DFT results

CHGNet 0.3.0 (machine-learned potential) predicts that the (010) surface of Sc4AlInN6 [C2/m] (14.0 Å film) has a surface energy σ of 1.3 J/m^2.
DFT (PBEsol) gives rutile vanadium dioxide(001) (6.8 Å film) (remark: doubtful: it includes the strain energy of another functional's geometry) a surface energy σ of 1.4 J/m^2.
r2SCAN+rVV10 gives CsCl-type MgSc(110) (10.1 Å film) a surface energy σ of 1.3 J/m^2.
optB86b-vdW predicts that hcp strontium(10-10) [P6₃/mmc] (10.8 Å film) (remark: doubtful: it includes the strain energy of another functional's geometry) has a surface energy σ of 0.4 J/m^2.
DFT (PBEsol) gives InGaAl₂O₆(10-10) [P-3m1] (11.0 Å film) a surface energy σ of 1.2 J/m^2.
DFT (r2SCAN) predicts that Ge₂Si₃C₃Sn₂(11-20) [R3m] (7.3 Å film) (remark: doubtful: it includes the strain energy of another functional's geometry) has a surface energy σ of 1.0 J/m^2.
DFT (PBEsol) gives SrPd₂As₂(100) [I4/mmm] (4.4 Å film) a surface energy σ of 0.8 J/m^2.
SCAN gives ordered Ge₀.₅Si₀.₅O₂(001) [P2₁/c] (9.4 Å film) (remark: doubtful: it includes the strain energy of another functional's geometry) a surface energy σ of 1.8 J/m^2.
PBE+D3(BJ) predicts that CuZn₂As₂O₈(001) [P-1] (6.3 Å film) (remark: doubtful: it includes the strain energy of another functional's geometry) has a surface energy σ of 0.4 J/m^2.
DFT (PBEsol) predicts that WMo₂Ge₄Si₂(001) [C2/m] (18.7 Å film) has a surface energy σ of 1.7 J/m^2.
PET-OMat-S (machine-learned potential) predicts that TiVMnCo(110) [P4mm] (4.1 Å film) has a surface energy σ of 2.3 J/m^2.
DFT (PBE) predicts that PbSiGe₂(11-20) [R3m] (6.3 Å film) has a surface energy σ of 0.4 J/m^2.
PET-OMAD-S (machine-learned potential) predicts that D0a MoNi₃(100) (4.2 Å film) has a surface energy σ of 2.4 J/m^2.
DFT (PBEsol) predicts that dibarium nitride(11-20) [R-3m] (9.8 Å film) has a surface energy σ of 0.3 J/m^2.
DFT (PBEsol) gives ordered Zr₀.₅Ti₀.₅Si₂(010) [Pmmn] (7.2 Å film) (remark: doubtful: it includes the strain energy of another functional's geometry) a surface energy σ of 1.8 J/m^2.
DFT (PBE) gives Ti₃Se₄(0001) [P6₃/m] (8.9 Å film) a surface energy σ of 0.8 J/m^2.
PET-OMat-S (machine-learned potential) predicts that the (110) surface of CoNiCu [I4mm] (8.8 Å film) has a surface energy σ of 2.2 J/m^2.
r2SCAN+rVV10 predicts that Ca₃SSe₂(11-20) [P-6m2] (10.2 Å film) (remark: doubtful: it includes the strain energy of another functional's geometry) has a surface energy σ of 0.9 J/m^2.
DFT (r2SCAN) predicts that W₅Mo(010) [Cmmm] (8.9 Å film) has a surface energy σ of 3.4 J/m^2.
DFT (PBE) gives AgAl(11-20) [P-6m2] (8.8 Å film) (remark: doubtful: it includes the strain energy of another functional's geometry) a surface energy σ of 0.9 J/m^2.
DFT (r2SCAN) gives Ta₂WSi₆(001) [C222] (19.6 Å film) (remark: doubtful: it includes the strain energy of another functional's geometry) a surface energy σ of 2.3 J/m^2.
DFT (PBEsol) gives the (100) surface of NbSiAs [P4/nmm] (8.7 Å film) a surface energy σ of 2.1 J/m^2.
DFT (r2SCAN) gives the (10-10) surface of AgZn2 [P63/mmc] (8.8 Å film) a surface energy σ of 1.0 J/m^2.
DFT (PBEsol) gives the (100) surface of Tl2NiSnTe4 [I-42m] (12.5 Å film) a surface energy σ of 0.3 J/m^2.
DFT (PBEsol) predicts that the (001) surface of Li9Al4 [C2/m] (5.2 Å film) has a surface energy σ of 0.6 J/m^2.
BLYP predicts that wurtzite aluminum phosphide(10-10) [P6₃mc] (6.7 Å film) (remark: doubtful: it includes the strain energy of another functional's geometry) has a surface energy σ of 0.7 J/m^2.
r2SCAN+D3(BJ) gives Ga₃PSb₂(100) [I-4m2] (4.2 Å film) (remark: doubtful: it includes the strain energy of another functional's geometry) a surface energy σ of 0.6 J/m^2.
DFT (PBEsol) predicts that monoclinic hafnium oxide(010) [P2₁/c] (10.3 Å film) has a surface energy σ of 2.7 J/m^2.
DFT (PBEsol) predicts that ordered GaP₀.₈As₀.₂(11-20) [R3m] (5.8 Å film) has a surface energy σ of 0.9 J/m^2.
optB88-vdW predicts that cadmium metastannate(100) [C2/m] (11.6 Å film) has a surface energy σ of 0.8 J/m^2.
r2SCAN+D3(BJ) gives the (010) surface of TlGaAlP3 [Imm2] (4.0 Å film) (remark: doubtful: it includes the strain energy of another functional's geometry) a surface energy σ of 0.7 J/m^2.
DFT (PBEsol) gives Bi₃Sb(010) [Cm] (6.8 Å film) (remark: doubtful: it includes the strain energy of another functional's geometry) a surface energy σ of 0.5 J/m^2.